Computed values

Calculations on an O atom (neighbours Ga at 1.90 Å (which has 4 O), Zn at 1.96 Å (4 O), In at 2.13 Å (5 O), Zn at 2.14 Å (4 O); 2.1 Å from the defect) at an O vacancy (charge +2; the missing O was bonded to 1 Ga and 2 Zn; nearest metals Zn at 2.0 Å, Ga at 2.1 Å, Zn at 2.3 Å, In at 3.5 Å and Ga at 3.6 Å) in non-crystalline In–Ga–Zn oxide with [In]:[Ga]:[Zn] = 4:2:3 (1 eV broadening, energy scale calibrated to ZnO's measured peak) with r2SCAN with half a core hole (remark: such values missed their lab check; a learned potential made the glass) yield an oxygen K-edge XAS onset (0.25 Mb cross-section threshold) of 532.28 eV, a normalized first moment of the O K-edge XAS spectrum over 528–548 eV of 538.92 eV, an O K-edge XANES peak energy (peak 1 of 3) of 534.7 eV, a hν at the 2nd of 3 O K-edge absorption maxima of 538.5 eV and a hν at O K-edge XAS peak 3 of 3 of 540.6 eV.
Calculations on an O atom (neighbours Ga at 1.82 Å (which has 4 O), Ga at 1.89 Å (5 O), Ga at 1.97 Å (6 O)) in amorphous In-Ga oxide (In:Ga = 1:5) (defect-free, quenched sample 7, 1 eV broadening, energy scale calibrated to ZnO's measured peak) with LAK with a full core hole on r2SCAN geometries (remark: such values missed their lab check; a learned potential made the glass) yield an oxygen K-edge XAS onset (0.25 Mb cross-section threshold) of 532.36 eV, a normalized first moment of the O K-edge XAS spectrum over 528–548 eV of 539.07 eV, an O K-edge XANES peak energy (peak 1 of 4) of 534.5 eV, a hν at the 2nd of 4 O K-edge absorption maxima of 536.3 eV, a hν at O K-edge XAS peak 3 of 4 of 539.6 eV and an E_peak (O K-edge XAS, peak 4 of 4) of 544.5 eV.
Calculations on an O atom (neighbours Ga at 1.90 Å (which has 4 O), Ga at 1.95 Å (5 O), In at 2.07 Å (6 O)) in non-crystalline In–Ga–Zn oxide with [In]:[Ga]:[Zn] = 3:2:1 (defect-free, quenched sample 3, 1 eV broadening, energy scale calibrated to ZnO's measured peak) with r2SCAN with half a core hole (remark: such values missed their lab check; a learned potential made the glass) yield an oxygen K-edge XAS onset (0.25 Mb cross-section threshold) of 531.99 eV, a normalized first moment of the O K-edge XAS spectrum over 528–548 eV of 539.37 eV, an O K-edge XANES peak energy (peak 1 of 4) of 533.7 eV, a hν at the 2nd of 4 O K-edge absorption maxima of 538.3 eV, a hν at O K-edge XAS peak 3 of 4 of 540.0 eV and an E_peak (O K-edge XAS, peak 4 of 4) of 544.6 eV.
With r2SCAN with a full core hole, we obtain for an O atom (neighbours Ga at 1.87 Å (which has 4 O), In at 2.13 Å (6 O), In at 2.35 Å (6 O), In at 2.43 Å (5 O)) in amorphous In-Ga-Zn oxide (In:Ga:Zn = 5:1:6) (defect-free, quenched sample 7, 1 eV broadening, energy scale calibrated to ZnO's measured peak) (remark: such values missed their lab check; a learned potential made the glass) an oxygen K-edge XAS onset (0.25 Mb cross-section threshold) of 531.61 eV, a normalized first moment of the O K-edge XAS spectrum over 528–548 eV of 538.37 eV, an O K-edge XANES peak energy (peak 1 of 3) of 533.4 eV, a hν at the 2nd of 3 O K-edge absorption maxima of 535.5 eV and a hν at O K-edge XAS peak 3 of 3 of 537.8 eV.
With LAK with a full core hole on r2SCAN geometries, we obtain for an O atom (of a hydroxyl; neighbours Zn at 2.04 Å (which has 4 O), In at 2.17 Å (6 O), In at 2.24 Å (5 O); H at 0.979 Å; 0.98 Å from the defect) at interstitial H (charge +1; as a hydroxyl; nearest metals Zn at 2.5 Å, In at 2.5 Å, In at 2.7 Å, In at 2.7 Å and In at 2.8 Å) in amorphous indium-zinc oxide (1:2 In:Zn) (1 eV broadening, energy scale calibrated to ZnO's measured peak) (remark: such values missed their lab check; a learned potential made the glass) an oxygen K-edge XAS onset (0.25 Mb cross-section threshold) of 533.94 eV, a normalized first moment of the O K-edge XAS spectrum over 528–548 eV of 539.54 eV, an O K-edge XANES peak energy (peak 1 of 2) of 536.3 eV and a hν at the 2nd of 2 O K-edge absorption maxima of 538.8 eV.
With r2SCAN with half a core hole, we obtain for an O atom (neighbours Ga at 1.84 Å (which has 4 O), Ga at 1.88 Å (5 O), In at 2.23 Å (6 O)) in amorphous indium-gallium oxide (1:2 In:Ga) (defect-free, quenched sample 4, rearranged to a lower form, 1 eV broadening, energy scale calibrated to ZnO's measured peak) (remark: such values missed their lab check; a learned potential made the glass) an oxygen K-edge XAS onset (0.25 Mb cross-section threshold) of 531.95 eV, a normalized first moment of the O K-edge XAS spectrum over 528–548 eV of 538.90 eV, an O K-edge XANES peak energy (peak 1 of 4) of 534.1 eV, a hν at the 2nd of 4 O K-edge absorption maxima of 536.9 eV, a hν at O K-edge XAS peak 3 of 4 of 538.8 eV and an E_peak (O K-edge XAS, peak 4 of 4) of 543.6 eV.
Calculations on an O atom (neighbours Ga at 1.85 Å (which has 4 O), Zn at 1.97 Å (4 O), Ga at 2.09 Å (5 O), In at 2.21 Å (5 O)) in non-crystalline In–Ga–Zn oxide with [In]:[Ga]:[Zn] = 1:4:1 (defect-free, quenched sample 5, 1 eV broadening, energy scale calibrated to ZnO's measured peak) with LAK with a full core hole on r2SCAN geometries (remark: such values missed their lab check; a learned potential made the glass) yield an oxygen K-edge XAS onset (0.25 Mb cross-section threshold) of 532.78 eV, a normalized first moment of the O K-edge XAS spectrum over 528–548 eV of 538.76 eV, an O K-edge XANES peak energy (peak 1 of 2) of 535.2 eV and a hν at the 2nd of 2 O K-edge absorption maxima of 539.8 eV.
With r2SCAN with half a core hole, we obtain for an O atom (neighbours Ga at 1.84 Å (which has 4 O), Ga at 1.86 Å (4 O), Ga at 1.89 Å (5 O)) in amorphous gallium-zinc oxide (2:1 Ga:Zn) (defect-free, quenched sample 3, 1 eV broadening, energy scale calibrated to ZnO's measured peak) (remark: such values missed their lab check; a learned potential made the glass) an oxygen K-edge XAS onset (0.25 Mb cross-section threshold) of 533.47 eV, a normalized first moment of the O K-edge XAS spectrum over 528–548 eV of 539.42 eV and an energy of the absorption maximum in the single-peaked O K-edge spectrum of 538.3 eV.
With LAK with a full core hole on r2SCAN geometries, we obtain for an O atom (neighbours Ga at 1.85 Å (which has 4 O), Ga at 1.88 Å (4 O), Ga at 1.93 Å (4 O); 2.43 Å from the defect) at an O vacancy (charge +2; the missing O was bonded to 3 Ga; nearest metals Ga at 2.0 Å, Ga at 2.1 Å, Ga at 2.7 Å, Ga at 2.7 Å and Zn at 3.2 Å) in amorphous Ga-Zn oxide (Ga:Zn = 5:1) (1 eV broadening, energy scale calibrated to ZnO's measured peak) (remark: such values missed their lab check; a learned potential made the glass) an oxygen K-edge XAS onset (0.25 Mb cross-section threshold) of 532.84 eV, a normalized first moment of the O K-edge XAS spectrum over 528–548 eV of 538.64 eV, an O K-edge XANES peak energy (peak 1 of 2) of 534.2 eV and a hν at the 2nd of 2 O K-edge absorption maxima of 537.2 eV.
With r2SCAN with a full core hole, we obtain for an O atom (neighbours Ga at 1.83 Å (which has 4 O), Zn at 2.00 Å (4 O), Zn at 2.04 Å (4 O), In at 2.22 Å (5 O)) in non-crystalline In–Ga–Zn oxide with [In]:[Ga]:[Zn] = 2:1:1 (defect-free, quenched sample 7, 1 eV broadening, energy scale calibrated to ZnO's measured peak) (remark: such values missed their lab check; a learned potential made the glass) an oxygen K-edge XAS onset (0.25 Mb cross-section threshold) of 532.55 eV, a normalized first moment of the O K-edge XAS spectrum over 528–548 eV of 538.78 eV, an O K-edge XANES peak energy (peak 1 of 3) of 534.2 eV, a hν at the 2nd of 3 O K-edge absorption maxima of 537.5 eV and a hν at O K-edge XAS peak 3 of 3 of 541.4 eV.
Calculations on an O atom (of a hydroxyl; neighbours Zn at 2.03 Å (which has 4 O), Zn at 2.12 Å (4 O), Zn at 2.13 Å (4 O); H at 0.972 Å; 0.97 Å from the defect) at interstitial H (charge +1; as a hydroxyl; nearest metals Zn at 2.5 Å, Zn at 2.5 Å, Zn at 2.5 Å, Zn at 2.9 Å and Ga at 2.9 Å) in amorphous gallium-zinc oxide (1:2 Ga:Zn) (1 eV broadening, energy scale calibrated to ZnO's measured peak) with r2SCAN with half a core hole (remark: such values missed their lab check; a learned potential made the glass) yield an oxygen K-edge XAS onset (0.25 Mb cross-section threshold) of 533.82 eV, a normalized first moment of the O K-edge XAS spectrum over 528–548 eV of 539.94 eV, an O K-edge XANES peak energy (peak 1 of 2) of 539.3 eV and a hν at the 2nd of 2 O K-edge absorption maxima of 543.8 eV.
With r2SCAN with a full core hole, we obtain for an O atom (neighbours Zn at 1.83 Å (which has 3 O), Zn at 1.97 Å (5 O), In at 2.04 Å (4 O); 2.59 Å from the defect) at an O vacancy (charge +2; the missing O was bonded to 1 In and 3 Zn; nearest metals Zn at 1.9 Å, Zn at 2.3 Å, Zn at 2.4 Å, In at 2.5 Å and In at 3.3 Å) in amorphous indium-zinc oxide (2:1 In:Zn) (1 eV broadening, energy scale calibrated to ZnO's measured peak) (remark: such values missed their lab check; a learned potential made the glass) an oxygen K-edge XAS onset (0.25 Mb cross-section threshold) of 531.43 eV, a normalized first moment of the O K-edge XAS spectrum over 528–548 eV of 538.35 eV, an O K-edge XANES peak energy (peak 1 of 4) of 533.0 eV, a hν at the 2nd of 4 O K-edge absorption maxima of 536.2 eV, a hν at O K-edge XAS peak 3 of 4 of 541.5 eV and an E_peak (O K-edge XAS, peak 4 of 4) of 545.2 eV.
With r2SCAN with a full core hole, we obtain for an O atom (neighbours Zn at 2.02 Å (which has 4 O), In at 2.10 Å (5 O), In at 2.17 Å (5 O), Zn at 2.39 Å (5 O)) in non-crystalline In–Ga–Zn oxide with [In]:[Ga]:[Zn] = 3:1:2 (defect-free, quenched sample 5, 1 eV broadening, energy scale calibrated to ZnO's measured peak) (remark: such values missed their lab check; a learned potential made the glass) an oxygen K-edge XAS onset (0.25 Mb cross-section threshold) of 530.95 eV, a normalized first moment of the O K-edge XAS spectrum over 528–548 eV of 538.25 eV, an O K-edge XANES peak energy (peak 1 of 2) of 532.8 eV and a hν at the 2nd of 2 O K-edge absorption maxima of 535.0 eV.
Calculations on an O atom (neighbours Ga at 1.91 Å (which has 4 O), Ga at 1.92 Å (4 O), In at 2.28 Å (5 O), In at 2.38 Å (6 O)) in non-crystalline In–Ga–Zn oxide with [In]:[Ga]:[Zn] = 1:2:1 (defect-free, quenched sample 5, 1 eV broadening, energy scale calibrated to ZnO's measured peak) with r2SCAN with half a core hole (remark: such values missed their lab check; a learned potential made the glass) yield an oxygen K-edge XAS onset (0.25 Mb cross-section threshold) of 532.32 eV, a normalized first moment of the O K-edge XAS spectrum over 528–548 eV of 538.86 eV, an O K-edge XANES peak energy (peak 1 of 4) of 533.9 eV, a hν at the 2nd of 4 O K-edge absorption maxima of 536.5 eV, a hν at O K-edge XAS peak 3 of 4 of 538.7 eV and an E_peak (O K-edge XAS, peak 4 of 4) of 545.8 eV.
With r2SCAN with half a core hole, we obtain for an O atom (neighbours Ga at 1.91 Å (which has 5 O), Zn at 1.97 Å (4 O), Zn at 2.13 Å (4 O), In at 2.15 Å (5 O)) in amorphous InGaZnO4 of low density (5.53 g/cm³) (defect-free, quenched sample 5, 1 eV broadening, energy scale calibrated to ZnO's measured peak) (remark: such values missed their lab check; a learned potential made the glass) an oxygen K-edge XAS onset (0.25 Mb cross-section threshold) of 532.16 eV, a normalized first moment of the O K-edge XAS spectrum over 528–548 eV of 538.71 eV, an O K-edge XANES peak energy (peak 1 of 2) of 535.3 eV and a hν at the 2nd of 2 O K-edge absorption maxima of 536.9 eV.
Calculations on an O atom (neighbours Ga at 1.87 Å (which has 6 O), In at 2.08 Å (6 O), In at 2.12 Å (5 O); 3.84 Å from the defect) at an O vacancy (charge +2; the missing O was bonded to 2 In and 2 Zn; nearest metals In at 1.8 Å, Zn at 2.0 Å, Zn at 2.3 Å, In at 3.0 Å and Ga at 3.3 Å) in non-crystalline In–Ga–Zn oxide with [In]:[Ga]:[Zn] = 2:3:1 (1 eV broadening, energy scale calibrated to ZnO's measured peak) with r2SCAN with half a core hole (remark: such values missed their lab check; a learned potential made the glass) yield an oxygen K-edge XAS onset (0.25 Mb cross-section threshold) of 531.58 eV, a normalized first moment of the O K-edge XAS spectrum over 528–548 eV of 539.01 eV, an O K-edge XANES peak energy (peak 1 of 5) of 533.1 eV, a hν at the 2nd of 5 O K-edge absorption maxima of 534.7 eV, a hν at O K-edge XAS peak 3 of 5 of 537.3 eV and an E_peak (O K-edge XAS, peak 4 of 5) of 540.3 eV.
Calculations on an O atom (neighbours Ga at 1.96 Å (which has 5 O), Zn at 2.04 Å (5 O), In at 2.11 Å (6 O), Ga at 2.16 Å (5 O)) in non-crystalline In–Ga–Zn oxide with [In]:[Ga]:[Zn] = 1:3:2 (defect-free, quenched sample 8, 1 eV broadening, energy scale calibrated to ZnO's measured peak) with r2SCAN with half a core hole (remark: such values missed their lab check; a learned potential made the glass) yield an oxygen K-edge XAS onset (0.25 Mb cross-section threshold) of 531.73 eV, a normalized first moment of the O K-edge XAS spectrum over 528–548 eV of 539.20 eV, an O K-edge XANES peak energy (peak 1 of 4) of 534.2 eV, a hν at the 2nd of 4 O K-edge absorption maxima of 539.8 eV, a hν at O K-edge XAS peak 3 of 4 of 542.7 eV and an E_peak (O K-edge XAS, peak 4 of 4) of 546.1 eV.
With r2SCAN with a full core hole, we obtain for an O atom (neighbours In at 2.19 Å (which has 5 O), In at 2.22 Å (5 O), In at 2.23 Å (5 O), In at 2.44 Å (6 O)) in amorphous indium-zinc oxide (5:1 In:Zn) (defect-free, quenched sample 4, 1 eV broadening, energy scale calibrated to ZnO's measured peak) (remark: such values missed their lab check; a learned potential made the glass) an oxygen K-edge XAS onset (0.25 Mb cross-section threshold) of 531.51 eV, a normalized first moment of the O K-edge XAS spectrum over 528–548 eV of 537.73 eV and an energy of the absorption maximum in the single-peaked O K-edge spectrum of 534.0 eV.
Calculations on an O atom (neighbours Zn at 1.93 Å (which has 3 O), In at 2.19 Å (6 O), In at 2.20 Å (6 O), In at 2.32 Å (5 O); 2.56 Å from the defect) at an O vacancy (charge +2; the missing O was bonded to 2 In and 2 Zn; nearest metals Zn at 2.4 Å, In at 2.5 Å, Zn at 2.7 Å, In at 2.8 Å and Zn at 2.9 Å) in amorphous indium-zinc oxide (1:1 In:Zn) (1 eV broadening, energy scale calibrated to ZnO's measured peak) with LAK with a full core hole on r2SCAN geometries (remark: such values missed their lab check; a learned potential made the glass) yield an oxygen K-edge XAS onset (0.25 Mb cross-section threshold) of 531.28 eV, a normalized first moment of the O K-edge XAS spectrum over 528–548 eV of 538.43 eV, an O K-edge XANES peak energy (peak 1 of 5) of 533.0 eV, a hν at the 2nd of 5 O K-edge absorption maxima of 534.9 eV, a hν at O K-edge XAS peak 3 of 5 of 536.8 eV and an E_peak (O K-edge XAS, peak 4 of 5) of 538.9 eV.
Calculations on an O atom (neighbours Zn at 1.88 Å (which has 3 O), Zn at 2.03 Å (4 O), Zn at 2.03 Å (5 O), In at 2.15 Å (6 O)) in amorphous indium-zinc oxide (1:5 In:Zn) (defect-free, quenched sample 6, 1 eV broadening, energy scale calibrated to ZnO's measured peak) with r2SCAN with a full core hole (remark: such values missed their lab check; a learned potential made the glass) yield an oxygen K-edge XAS onset (0.25 Mb cross-section threshold) of 531.74 eV, a normalized first moment of the O K-edge XAS spectrum over 528–548 eV of 538.84 eV, an O K-edge XANES peak energy (peak 1 of 3) of 534.4 eV, a hν at the 2nd of 3 O K-edge absorption maxima of 538.1 eV and a hν at O K-edge XAS peak 3 of 3 of 543.2 eV.
Calculations on an O atom (neighbours In at 2.00 Å (which has 5 O), In at 2.08 Å (6 O), In at 2.11 Å (5 O)) in amorphous In2O3 (defect-free, quenched sample 7, 1 eV broadening, energy scale calibrated to ZnO's measured peak) with r2SCAN with half a core hole (remark: such values missed their lab check; a learned potential made the glass) yield an oxygen K-edge XAS onset (0.25 Mb cross-section threshold) of 531.39 eV, a normalized first moment of the O K-edge XAS spectrum over 528–548 eV of 538.66 eV, an O K-edge XANES peak energy (peak 1 of 3) of 532.9 eV, a hν at the 2nd of 3 O K-edge absorption maxima of 536.6 eV and a hν at O K-edge XAS peak 3 of 3 of 541.3 eV.
Calculations on an O atom (neighbours In at 2.09 Å (which has 5 O), In at 2.13 Å (6 O), Ga at 2.19 Å (5 O), In at 2.23 Å (6 O)) in amorphous indium-gallium oxide (1:1 In:Ga) (defect-free, quenched sample 2, rearranged to a lower form, 1 eV broadening, energy scale calibrated to ZnO's measured peak) with r2SCAN with half a core hole (remark: such values missed their lab check; a learned potential made the glass) yield an oxygen K-edge XAS onset (0.25 Mb cross-section threshold) of 531.22 eV, a normalized first moment of the O K-edge XAS spectrum over 528–548 eV of 538.60 eV, an O K-edge XANES peak energy (peak 1 of 2) of 532.9 eV and a hν at the 2nd of 2 O K-edge absorption maxima of 539.6 eV.